compound, case, method, "change in the cell's outward dipole (after the step, with any gaseous product gone, from the surface before the step) [e Å]"
β-Si₃N₄(0001) functionalized with 6.0 NH₂ and 6.0 NH per square nanometer, "reaction Si-N-H* + BCl3 → Si-N-BCl2* + HCl (next cycle's ligand exchange; following N-H* + SiCl4 → N-SiCl3* + HCl and then N-SiCl3* + NH3 → N-SiCl2(NH2)* + HCl and then N-SiCl2(NH2)* + NH3 → N-SiCl(NH2)2* + HCl and then N-SiCl(NH2)2* + NH3 → N-Si(NH2)3* + HCl; the grafted Si is bonded to one NH of the surface), in-plane supercell area of 1.50 nm²", r2SCAN+rVV10, -0.56